According to PBEsol, a nanosheet of TaTiS4 has a density of electronic states g(E) within roughly 0.2 eV on either side of the Fermi level of 0.658 states/eV per atom, a spin polarisation in the vicinity of the Fermi level of 15.94 % and a maximum local spin moment of 0.215 μ_B.